Computed values

[r2SCAN ΔSCF on r2SCAN+rVV10 geometries] clean Si(100)-p(2×2) with buckled dimers, B atom (in C2H6B; bonded to 2 C, and to Si of the surface) of reacted BMe3 (split into C2H6B (on Si) and CH3 (on Si)), surface coverage 0.85 nm⁻² (remark: not checked against measurements; other products may be lower): initial-state part of the B 1s shift (relative to B bonded to 3 C in gaseous BMe3) = 1.38 eV
[PBE0-D3(BJ)] gas-phase reaction Ga(nPr)Cl2 → GaHCl2 + propene (remark: not checked against measurements): reaction enthalpy at 298 K = 128.9 kJ/mol, reaction entropy at 298 K and 1 bar = 158 J/(mol K)
[LC-ωPBE + transition-state theory with a kT/h prefactor] SiO2 on strained Si0.75Ge0.25(001), lattice-matched in-plane to Si, Si dangling bond (backed by two Si and one Ge, a centre of the Pb family) near the interface, 0.9 Å into the Si0.75Ge0.25 from interface 1, total charge 0, reaction: Si• + HF → Si-F + H (remark: one path at one site in one model; the released atom ends up bonded, not free; not checked against measurements): log10 of the zero-point-corrected forward rate per second (at 125 °C) = -7.1, log10 of the zero-point-corrected forward rate per second (at 400 °C) = 1.3
[HSE] NaSn5 in P-421m, r2SCAN-relaxed structure: mean Fermi velocity = 13.0 ×10⁵ m/s
[GGA-PBEsol] Al0.67Sc0.33N (wurtzite), Gd content 8.33% of cation sites, zero stress, one Al28Sc16Gd4N48 special quasirandom structure (SQS), single-domain (remark: not checked against measurements): piezoelectric constant e33 = 2.67 C/m², piezoelectric constant e31 = -0.73 C/m², piezoelectric constant e15 = -0.29 C/m², piezoelectric constant e31,f of a clamped film = -2.65 C/m²
[r²SCAN] amorphous In-Ga-Zn-O (In:Ga:Zn = 1:2:1), Ga atom (bonded to 5 O; to 4 O without the defect; 2.85 Å from the defect) at an O vacancy holding one H (charge +1; as H on metal; the missing O was bonded to 1 In and 2 Ga; nearest metals Ga at 1.9 Å, In at 2.0 Å, Ga at 2.9 Å, In at 3.1 Å and Zn at 3.3 Å) (remark: not checked against measurements; a learned potential made the glass; includes a lasting rearrangement of the glass; without the cell's charged background, about 0.2 eV higher per unit of positive charge; with the core hole its sign may differ): initial-state Ga 1s binding-energy shift (relative to its element's mean in the defect-free film) = 0.53 eV, initial-state Ga 1s binding-energy shift (relative to the same atom without the defect) = 0.21 eV
[LAK on r2SCAN geometries] amorphous In-Ga-O with In:Ga = 1:1, In atom (neighbours O at 2.12, 2.13, 2.18, 2.19 and 2.29 Å; nearest metal Ga at 3.06 Å; 5.94 Å from the defect) at an O vacancy holding one H (charge 0; as H on metal; the missing O was bonded to 3 In; nearest metals In at 1.9 Å, In at 2.1 Å, Ga at 3.2 Å, In at 3.3 Å and In at 3.5 Å) (remark: a learned potential made the glass; it may ionize in a larger cell; this form is never the stable one in HSE06): net s spin on the atom (in its PAW sphere) = 0.003 electrons, net p spin on the atom (in its PAW sphere) = 0.000 electrons, net d spin on the atom (in its PAW sphere) = 0.000 electrons
[r2SCAN+rVV10//rev-vdW-DF2] CH3CCCCH2 on Co/Si-terminated CoSi2(110) (remark: the same calculation in rev-vdW-DF2 missed its lab check): formation energy (against CH4(g) and H2(g)) = 5.70 eV
[r2SCAN+rVV10] freestanding (101)-oriented tetragonal HfO2 (P42/nmc) thin film with a thickness of 6 cation layers, indexed on a 3.6 × 3.6 × 5.2 Å cell, 1×2 cell, bare, doped with 1 Si for Hf per 89 Å² cell, dopants in the outermost cation layer (remark: not checked against measurements; the doped film is only metastable): mean effective coordination number of Si = 3.9, mean bond length of Si = 1.646 Å, mean Bader charge of Si = 3.19 e, mean change in the bond vectors far from the dopants = 0.15 Å
[r²SCAN] the (211) twin boundary in C54 TiSi2, with a the shortest axis and c the longest: shortest Si-Si distance = 2.34 Å, shortest Si-Ti distance = 2.47 Å, shortest Ti-Ti distance = 2.85 Å
[r2SCAN+rVV10 with HSE06 band edges] ordered In0.75Al0.25As in P-43m, antimony on the indium site (Sb_In), chemically ordered alloy: highest stable charge = 2 e, lowest stable charge = 0.00 e
[r2SCAN + transition-state theory with a kT/h prefactor] Si2=N• dangling bond near the Si4O5N2/Si(001) interface, 3.7 Å into the amorphous Si4O5N2 from interface 2, total charge 0, reaction: N-H + H′2 → N-H′ + HH′ (remark: one path at one site in one model; not checked against measurements): log10 of the zero-point-corrected forward rate per second (at 125 °C) = -28.1, log10 of the zero-point-corrected forward rate per second (at 400 °C) = -11.1, log10 of the zero-point-corrected reverse rate per second (at 125 °C) = -25.9, log10 of the zero-point-corrected reverse rate per second (at 400 °C) = -9.8
[HSE06-D3(BJ)//r2SCAN+rVV10] OH-covered wurtzite CoO(0001) (5.7 bridging OH/nm²) as a model for the native oxide on Co, reaction [C2H3O2]* + Hf(NMe2)4 → NMe2* + [C2H3O2]Hf(NMe2)3* (Hf(NMe2)4 = tetrakis(dimethylamido)hafnium) at a full inhibitor layer of acetic acid (bound by AcOH + OH* → C2H3O2* + H2O; 5.7 per nm²), 1.40 nm² supercell (remark: not checked against measurements; an unconfirmed saddle): transition-state energy (relative to the separated reactants) = 1.21 eV, activation barrier (from the adsorbed state) = 1.74 eV
[HSE] corundum (Al2O3), antimony on the aluminum site (Sb_Al), charge -3, spin 1/2, about C1 symmetry, nucleus: O with 3 Al at 1.78 to 1.86 Å and 1 Sb at 2.34 Å, 2.34 Å from the atom with the most spin (remark: this charge is never the stable one): isotropic ¹⁷O hyperfine coupling a = -117 MHz, axial ¹⁷O hyperfine coupling b (A∥ = a + 2b) = -15.6 MHz, quadrupole coupling eQVzz/h of ¹⁷O = 3.66 MHz, field-gradient asymmetry η = 0.75, net spin on the atom (in its Voronoi cell) = 0.107 electrons, net s spin on the atom (in its PAW sphere) = 0.013 electrons
[HSE06 on r2SCAN+rVV10 geometries] Ge_Ga at the 180° (10-10) domain wall in wurtzite GaN, IDB* zigzag wall, q = +1, 99 Å² of wall per defect, wall kept planar as it moves (remark: not checked against measurements; uncorrected for its images' field, which can attract the wall): barrier for the wall to step through the defect (easier direction) = 3.567 eV, barrier for the wall to step through the defect (harder direction) = 3.708 eV, highest overall climb for the wall to pass the defect (easier direction) = 3.603 eV, highest overall climb for the wall to pass the defect (harder direction) = 3.708 eV
[r2SCAN-D4//ωB97X-D3(BJ)] dissociative electron attachment to gas-phase CoF4 yielding CoF3⁻ + F (remark: not checked against measurements): thermochemical threshold energy at 0 K = -0.60 eV
[HSE06 on r2SCAN geometries] amorphous In-Zn-O with In:Zn = 1:3, O atom (bonded to 2 In and 2 Zn at 2.04 to 2.21 Å), quenched structure 2, no defects (remark: such values missed their lab check; a learned potential made the glass; the sign means little, as η is near 1): quadrupole coupling C_Q of ¹⁷O = -2.91 MHz
[PBEsol ΔSCF on HSE06 geometries] a-HfO2/a-InGaZn4O7 stack, Ga atom (bonded to 4 O at 1.82 to 1.92 Å; 7.0 Å into the amorphous InGaZn4O7 from the interface) in a stack (remark: atoms' shifts narrowly missed their lab check; one small model of the interface): core-level Ga 2p binding-energy shift (relative to the mean line inside the amorphous InGaZn4O7) = -0.05 eV, initial-state part of the Ga 2p shift (relative to the mean line inside the amorphous InGaZn4O7) = -0.02 eV, final-state (screening) part of the Ga 2p shift (relative to the mean line inside the amorphous InGaZn4O7) = -0.03 eV
[ωB97M-V/SMD//B3LYP-D4 with no outer waters] the aqueous equilibrium [In(H2O)6]³⁺ + C5HF6O2⁻ ⇌ [In(C5HF6O2)(H2O)4]²⁺ + 2 H2O, ligand, in any protonation state: hexafluoroacetylacetonate (remark: this method missed its lab check; the method's mean absolute error on like measurements is 8.1 log units): log10 of the binding constant at 25 °C = 7.8, standard Gibbs energy of reaction at 25 °C = -44.4 kJ/mol
[r²SCAN] (O2)_i in low-density a-InGaZnO4 (ρ = 5.24 g cm⁻³), total charge 0, triplet O2 configuration, both O atoms without bonds to metal atoms (remark: a learned potential made the glass): O-O bond length = 1.207 Å, highest harmonic wavenumber of the defect's atoms, with the host held = 1573 cm-1, mean Bader charge of that O = -0.03 e
[optB88-vdW//rev-vdW-DF2] surface reaction acac(ads) + O(ads) → CH3C(O)CC(CH3)O(ads) + OH(ads) on Ir(211), acac: acetylacetonate (remark: the same calculation in rev-vdW-DF2 missed its lab check; a much lower path may exist): activation barrier from the separately adsorbed reactants = 1.88 eV
[ωB97M-V//ωB97X-D3(BJ)] gaseous B(iPr)Cl2, name: dichloro(isopropyl)borane: C 2p share of the orbital emptied by vertical ionization = 41 %, Cl 3p share of the orbital emptied by vertical ionization = 38 %, H 1s share of the orbital emptied by vertical ionization = 12 %, B 2p share of the orbital emptied by vertical ionization = 4 %, root-mean-square radius of the orbital emptied by vertical ionization = 2.1 Å
[r2SCAN + Boltzmann transport with a constant mean free path] Zr2Cu in C2/m, r2SCAN-relaxed structure, b < c < a (remark: this method missed its lab check; the mean Hall coefficient's sign depends on the scattering that is assumed; the bands' parts of the mean Hall coefficient nearly cancel, so unequal scattering could change even its sign): ordinary weak-field Hall coefficient at 295 K (negative if electron-like) (averaged over directions) = 0.138 ×10⁻¹⁰ m³/C
[r2SCAN on r2SCAN+rVV10 geometries] bare W(110), surface W atom (bonded to 10 W, and to 2 C of the adsorbate; 0.1 Å above the adsorbate-free surface's top heavy atom; one of 2 alike) beside intact adsorbed aniline, coverage 0.88 per nm²: Bader charge of W (ground state) = 0.32 e, Bader charge of W (with the core hole, counting its charge) = -0.29 e
[RPBE//rev-vdW-DF2] reaction Rh(cyclo[CH2CH2CHCHCH2CHCHCH])(EtCp)* → Rh(EtCp)* + cyclo[CH2CH2CHCHCH2CHCHCH]* on Rh(211) (remark: close to its periodic image, so may depend on the cell's size; the barrier may be far too high, as the path may not begin at the reactant's lowest pose): activation barrier from the adsorbed reactant = 0.68 eV
[r2SCAN+rVV10] centrosymmetric orthorhombic (Pbcn) HfO2 with Ce dopants on 6.25% of the metal sites, +1% biaxial strain relative to the polar phase's (111) plane, lowest-energy orientation for this phase, one Hf30Ce2O64 SQS cell: mean Bader charge of Ce = 2.43 e, mean Bader charge of Hf = 2.73 e, mean Bader charge of O = -1.36 e
[HSE06 (relaxed in HSE06)] one Cl atom replacing one O atom in amorphous In-Ga-Zn oxide (In:Ga:Zn atomic ratio 2:3:1), E_F at the CBM, chemical potentials referenced to ½Cl2 and ½O2 (remark: a learned potential made the glass; not checked against measurements; some of its traps are shallow in r2SCAN, and may ionise in a larger cell): standard deviation over sites of the formation energy (charge -1) = 0.59 eV
[HSE06 on r2SCAN geometries] amorphous In-Ga-O with In:Ga = 2:1, O atom (neighbours Ga at 2.02 Å (which has 5 O), In at 2.05 Å (4 O), In at 2.10 Å (5 O); 2.67 Å from the defect) at an O vacancy (charge +1; the missing O was bonded to 4 In; nearest metals In at 1.9 Å, In at 2.1 Å, In at 2.3 Å, In at 2.5 Å and Ga at 3.4 Å) (remark: not checked against measurements; a learned potential made the glass; it may ionize in a larger cell; this form is never the stable one in HSE06): isotropic ¹⁷O hyperfine coupling = -60.5 MHz, principal ¹⁷O hyperfine value (smallest in size) = -46.1 MHz, principal ¹⁷O hyperfine value (middle in size) = -46.3 MHz, principal ¹⁷O hyperfine value (largest in size) = -89.2 MHz
[ωB97M-V/SMD//B3LYP-D4] the aqueous cleavage of the Si-O bond of Si(OSiH3)2F-OSiH3 (a cluster model of SiO2) by water (helped by H2PO4⁻), 3 further explicit waters, etchant at 1 mol/L, associative path (remark: this method missed its lab check): Gibbs energy of the reactant complex relative to the separated reactants (25 °C) = 25.2 kJ/mol, Gibbs energy of the first transition state relative to the separated reactants (Si-O forms, 25 °C) = 47.5 kJ/mol, Gibbs energy of the first intermediate relative to the separated reactants (adduct, 25 °C) = 38.6 kJ/mol, Gibbs energy of the second transition state relative to the separated reactants (H transfer, 25 °C) = 40.7 kJ/mol, Gibbs energy of the second intermediate relative to the separated reactants (adduct, 25 °C) = 37.1 kJ/mol, Gibbs energy of the third intermediate relative to the separated reactants (adduct, 25 °C) = 48.7 kJ/mol
[r2SCAN + Boltzmann transport with a constant relaxation time] Y3Tl5 in Cmcm, DFT-r2SCAN optimised structure, b_0 < a_0 < c_0 (remark: this method missed its lab check on Hall coefficients for a constant mean free path; a component's sign depends on the scattering that is assumed): ordinary weak-field Hall coefficient at 295 K (negative if electron-like) (field along a) = -0.524 ×10⁻¹⁰ m³/C, ordinary weak-field Hall coefficient at 295 K (negative if electron-like) (field along b) = -7.86 ×10⁻¹⁰ m³/C, ordinary weak-field Hall coefficient at 295 K (negative if electron-like) (field along c) = -7.28 ×10⁻¹⁰ m³/C, ordinary weak-field Hall coefficient at 295 K (negative if electron-like) (averaged over directions) = -5.22 ×10⁻¹⁰ m³/C
[PBEsol on HSE06 geometries] baddeleyite-type HfO2, sulfur on the oxygen site (S_O), charge +3, spin 1/2, on the O site with 3 Hf at a mean 2.08 Å, about C1 symmetry, nucleus: Hf with 6 O at 2.01 to 2.29 Å and 1 S at 2.49 Å, 2.49 Å from the atom with the most spin (remark: this charge is never the stable one): net spin on the atom (in its Voronoi cell) = 0.002 electrons
[ωB97M-V without VV10//ωB97X-D3(BJ)] gaseous GaH2(NH3), name: amminedihydridogallium (remark: not checked against measurements): mean static electronic polarizability = 8.62 Å³